Computed values

ωB97M-V/C-PCM//B3LYP-D4 predicts that the aqueous cleavage of the Sb-O bond of Sb(OH)2-OSb(OH)2 (a cluster model of the native oxide of a III-V compound of Sb) by HCl (associative mechanism, 3 additional explicit waters, preformed etchant complex at 1 mol/L) (remark: this method missed its lab check) has a Gibbs energy of the reactant complex relative to the separated reactants (25 °C) of 23.4 kJ/mol, a Gibbs energy of the first intermediate relative to the separated reactants (adduct, 25 °C) of 1.2 kJ/mol, a Gibbs energy of the second transition state relative to the separated reactants (H transfer, 25 °C) of 9.1 kJ/mol, a Gibbs energy of the second intermediate relative to the separated reactants (adduct, 25 °C) of -12.7 kJ/mol and a Gibbs energy of the product complex relative to the separated reactants (25 °C) of -13.0 kJ/mol.

LC-ωPBE-D3(BJ)/SMD//B3LYP-D4 gives the aqueous-phase scission of the Si-C linkage by F⁻ in the SiF3-CH3 cluster representing a low-κ organosilicate dielectric (associative pathway, 4 additional explicit waters, etchant concentration 1 mol/L) (remark: this method missed its lab check) a Gibbs energy of the reactant complex relative to the separated reactants (25 °C) of 36.2 kJ/mol, a Gibbs energy of the first intermediate relative to the separated reactants (adduct, 25 °C) of 3.2 kJ/mol, a Gibbs energy of the second transition state relative to the separated reactants (Si-O forms, 25 °C) of 24.5 kJ/mol, a Gibbs energy of the second intermediate relative to the separated reactants (adduct, 25 °C) of 22.9 kJ/mol, a Gibbs energy of the third transition state relative to the separated reactants (Si-C breaks and H transfer, 25 °C) of 122.2 kJ/mol and a Gibbs energy of the product complex relative to the separated reactants (25 °C) of -100.5 kJ/mol.

LC-ωPBE-D3(BJ)/SMD//B3LYP-D4 predicts that the wet-etch step in which aqueous H2F3⁻ breaks the Si-O bond of the SiO2 cluster model Si(OSiH3)2(OH)-OSiH3 (associative pathway, 3 additional explicit waters, etchant concentration 1 mol/L) (remark: this method missed its lab check) has a Gibbs energy of the reactant complex relative to the separated reactants (25 °C) of 26.1 kJ/mol, a Gibbs energy of the first transition state relative to the separated reactants (Si-F forms and 2 H transfers, 25 °C) of 55.6 kJ/mol, a Gibbs energy of the first intermediate relative to the separated reactants (adduct, 25 °C) of 42.8 kJ/mol, a Gibbs energy of the second transition state relative to the separated reactants (H transfer, 25 °C) of 47.2 kJ/mol, a Gibbs energy of the second intermediate relative to the separated reactants (adduct, 25 °C) of 42.5 kJ/mol and a Gibbs energy of the third transition state relative to the separated reactants (Si-O breaks, 25 °C) of 47.4 kJ/mol.

ωB97M-V/SMD//B3LYP-D4 gives NH3-assisted hydrolysis of the Si-Br bond of Si(SiH3)3-Br (cluster model of halogen-etched Si) in water (direct reaction in 1 M etchant without forming an adduct, 3 extra explicit solvent waters) (remark: this method missed its lab check) a Gibbs energy of the reactant complex relative to the separated reactants (25 °C) of 28.0 kJ/mol and a Gibbs energy of the product complex relative to the separated reactants (25 °C) of -45.3 kJ/mol.

ωB97M-V/SMD//B3LYP-D4 predicts that B–O bond scission by H3PO4(aq) in the B(OH)2-OSi(OH)3 cluster model of borosilicate glass (associative pathway, 3 additional explicit waters, etchant concentration 1 mol/L) (remark: this method missed its lab check) has a Gibbs energy of the reactant complex relative to the separated reactants (25 °C) of 19.2 kJ/mol, a Gibbs energy of the first transition state relative to the separated reactants (B-O forms, 25 °C) of 36.8 kJ/mol, a Gibbs energy of the intermediate relative to the separated reactants (adduct, 25 °C) of 32.6 kJ/mol, a Gibbs energy of the second transition state relative to the separated reactants (B-O breaks and H transfer, 25 °C) of 51.5 kJ/mol and a Gibbs energy of the product complex relative to the separated reactants (25 °C) of 25.4 kJ/mol.

r²SCAN-D4/SMD//B3LYP-D4 gives the cleavage of the Ga–O bond in the Ga(OH)2(H2O)–OIn(OH)2(H2O) cluster (a model of In, Ga, Zn or Sn oxide, e.g. IGZO or ITO) by aqueous H3PO4 (3 additional explicit water molecules, 1 M etchant, pathway in which the metal first binds the incoming group) (remark: this method missed its lab check; includes the metal's uptake of water; the metal may hold too few waters; forms with a further bridge, which can be much lower, were left out) a Gibbs energy of the reactant complex relative to the separated reactants (25 °C) of -71.0 kJ/mol, a Gibbs energy of the first transition state relative to the separated reactants (Ga-O forms and H transfer, 25 °C) of -61.9 kJ/mol, a Gibbs energy of the intermediate relative to the separated reactants (with the bond whole and a new group other than water on the metal, 25 °C) of -90.9 kJ/mol, a Gibbs energy of the second transition state relative to the separated reactants (Ga-O breaks, 25 °C) of -45.6 kJ/mol and a Gibbs energy of the product complex relative to the separated reactants (25 °C) of -75.8 kJ/mol.

LC-ωPBE-D3(BJ)/SMD//B3LYP-D4 predicts that Si-Si bond cleavage in SiH2(OH)-SiH3 (a cluster model of silicon) by HF2⁻ in aqueous solution (associative pathway, 3 additional explicit waters, etchant concentration 1 mol/L) (remark: this method missed its lab check) has a Gibbs energy of the reactant complex relative to the separated reactants (25 °C) of 22.6 kJ/mol, a Gibbs energy of the first transition state relative to the separated reactants (Si-F forms, 25 °C) of 60.5 kJ/mol, a Gibbs energy of the first intermediate relative to the separated reactants (adduct, 25 °C) of 35.1 kJ/mol, a Gibbs energy of the second transition state relative to the separated reactants (Si-Si breaks, 25 °C) of 80.9 kJ/mol, a Gibbs energy of the second intermediate relative to the separated reactants (with the bond broken and a new group on the center, 25 °C) of 74.3 kJ/mol and a Gibbs energy of the third transition state relative to the separated reactants (H transfer, 25 °C) of 72.4 kJ/mol.

r²SCAN-D4/SMD//B3LYP-D4 predicts that the aqueous cleavage of the Si-Si bond of SiH2(OH)-SiH2PH2 (a cluster model of phosphorus-doped silicon) by F⁻ (associative pathway, 3 additional explicit waters, etchant concentration 1 mol/L) (remark: this method missed its lab check) has a Gibbs energy of the reactant complex relative to the separated reactants (25 °C) of 13.3 kJ/mol, a Gibbs energy of the first transition state relative to the separated reactants (Si-F forms, 25 °C) of 47.9 kJ/mol, a Gibbs energy of the first intermediate relative to the separated reactants (adduct, 25 °C) of 31.9 kJ/mol, a Gibbs energy of the second transition state relative to the separated reactants (Si-Si breaks, 25 °C) of 49.6 kJ/mol, a Gibbs energy of the second intermediate relative to the separated reactants (with the bond broken and a new group on the center, 25 °C) of 40.0 kJ/mol and a Gibbs energy of the third transition state relative to the separated reactants (H transfer, 25 °C) of 33.8 kJ/mol.